Calculated properties

Crystal & Symmetry & Case & Method & E$_{strain}$ [meV atom⁻¹] & Half-trace of the in-plane stress tensor (compression negative) [GPa] \\
\hline
trigonal ordered HgS$_{0.5}$Se$_{0.5}$ & P3m1 & -1.2% biaxial strain in the (0001) plane & PBE & 2.073 & -0.964 \\